Within HSE06, I7Nb3Te in P63mc is found to have a calculated least direct gap of 1.23 eV, a calculated band gap with spin-orbit coupling of 1.12 eV and a calculated least direct gap with spin-orbit coupling of 1.12 eV.
Within HSE06, Br8RbTl2U in P2/m is found to have a calculated band gap of 1.58 eV.
Cu3Ga4ScY2 in P-4m2 was studied in r²SCAN, where its plasma frequency equals 4.07 eV, its rms Fermi velocity equals 4.87 ×10⁵ m/s, its resistivity times mean free path equals 15.5 ×10⁻¹⁶ Ω m², its lowest plasma frequency equals 1.85 eV, its highest plasma frequency equals 4.81 eV and its resistivity times mean free path along best axis equals 11.2 ×10⁻¹⁶ Ω m².
Within r2SCAN+rVV10 shifted to the HSE06 gap, CeNa2Se4U in P2/m is found to have a refractive index at long wavelengths of 2.60, an electronic permittivity of 6.74, a refractive index at 589 nm of 2.19, a birefringence at long wavelengths of 0.506, a birefringence at 589 nm of 0.315 and an onset of direct absorption at 1 per μm of 1.20 eV.
Within r²SCAN, La2MgIr4Ga3 in P-4m2 is found to have a permittivity at 633 nm (ε1) of 4.7 and a permittivity at 633 nm (ε2) of 22.
FeTiZr in Imma was studied in r²SCAN (remark: metallic, and in good metals electrons carry most of the heat), where its bulk over shear modulus equals 2.24, its longitudinal sound speed equals 5.21 km/s, its transverse sound speed equals 2.76 km/s, its mean sound speed equals 3.08 km/s, its Debye temperature equals 358 K and its minimum lattice thermal conductivity equals 0.91 W/(m K).
Within r²SCAN, FePt2Rh8 in C2/m is found to have an elastic constant (C44) of 167 GPa, an elastic constant (C55) of 109 GPa, an elastic constant (C66) of 167 GPa, an elastic constant (C15) of -24.8 GPa, an elastic constant (C25) of -0.9 GPa and an elastic constant (C35) of 25.6 GPa.
Within r²SCAN, ZrNbNi6 in P-6m2 is found to have a reflectance (450 nm) of 63 %, a reflectance (550 nm) of 65 %, a reflectance (633 nm) of 62 % and a reflectance (650 nm) of 61 %.
Bi12MnO20 in C2 was studied in HSE06, where its sizes of the largest moments within atomic spheres (Mn) equals 2.39 μB.
Ag3CeCl7 in Cm was studied in r2SCAN+rVV10, where its band centre from the valence band top (filled shells, Cl 3p) equals -2.82 eV.
F3HMg in P21/m was studied in r2SCAN+rVV10, where its mean electron effective mass equals 0.56 electron masses.
CoNi5 in P-6m2 was studied in r²SCAN, where its permittivity at 633 nm (ε1) equals -14 and its permittivity at 633 nm (ε2) equals 24.
RuSe3Y4 in Cmmm was studied in r²SCAN, where its electrons per atom (filled shells, Y 4d) equals 2.0, its band centre from the Fermi level (filled shells, Y 4d) equals -3.10 eV, its electrons per atom (filled shells, Ru 4d) equals 7.6, its band centre from the Fermi level (filled shells, Ru 4d) equals -2.00 eV, its electrons per atom (filled shells, Se 4p) equals 4.7 and its band centre from the Fermi level (filled shells, Se 4p) equals -4.58 eV.
Sr4Tl2N in I41/amd was studied in r²SCAN, where its electrons per atom (filled shells, Tl 6s) equals 1.6, its band centre from the Fermi level (filled shells, Tl 6s) equals -6.17 eV, its electrons per atom (filled shells, Tl 6p) equals 2.9, its band centre from the Fermi level (filled shells, Tl 6p) equals -0.91 eV, its electrons per atom (filled shells, N 2p) equals 4.9 and its band centre from the Fermi level (filled shells, N 2p) equals -1.77 eV.
Within r2SCAN+U shifted to the HSE06 gap, CuMgMn3O8 in C2/m is found to have a calculated onset above band gap of 0.48 eV, an onset of direct absorption at 10 per μm of 2.71 eV, a direct absorption at 589 nm of 0.00 per μm and an efficiency of an ideal solar cell 0.5 μm thick by direct absorption of 9.6 %.
Ca3Zn8 in Immm was studied in r²SCAN, where its electrons per atom (filled shells, Zn 3d) equals 10 and its band centre from the Fermi level (filled shells, Zn 3d) equals -7.43 eV.
Within r2SCAN shifted to the HSE06 gap, LaNbO6Sr2 in P21/c is found to have a refractive index at 589 nm (nearly perpendicular to the ab plane) of 2.05, a refractive index at 589 nm (at 6° from a) of 2.07 and a refractive index at 589 nm (along b) of 2.07.
Within r²SCAN, BeCs2H4 in Pnma is found to have a hole mass (along a) of 3.3 m_e, a hole mass (along c) of 3.5 m_e and a hole mass (along b) of 3.6 m_e.
Within r²SCAN, Ga2Pd9Sb in P4/mmm is found to have a colour CIELAB (L*) of 84, a colour CIELAB (a*) of -1, a colour CIELAB (b*) of 1 and a colour CIELAB (C*) of 2.
GaMgS4Sc in Pnma was studied in r²SCAN, where its quadrupole coupling size (Sc) equals 3.05 MHz, its highest NQR line (Sc) equals 0.605 MHz, its field gradient Vzz (Ga) equals 2.37 ×10²¹ V/m², its field gradient's asymmetry (Ga) equals 0.09, its quadrupole coupling size (Ga) equals 9.79 MHz and its highest NQR line (Ga) equals 4.90 MHz.
O6Ra2RuSr in Fm-3m was studied in r²SCAN, where its interband ε2 (3 eV) equals 6.0 and its interband ε2 (5 eV) equals 0.04.
Within r2SCAN shifted to the HSE06 gap, Li4CaN2 in I41/amd is found to have a refractive index at 589 nm (across c) of 2.47 and a refractive index at 589 nm (along c) of 2.54.
Within r2SCAN+rVV10, C10H14S2 in C2/c is found to have a field gradient Vzz (S) of -26.6 ×10²¹ V/m², a field gradient's asymmetry (S) of 0.60, a quadrupole coupling size (S) of 44.6 MHz and a highest NQR line (S) of 23.6 MHz.
Within r²SCAN, Cs4AgAu3 in Pmm2 is found to have a reflectance (450 nm) of 31 %, a reflectance (550 nm) of 29 %, a reflectance (633 nm) of 28 % and a reflectance (650 nm) of 28 %.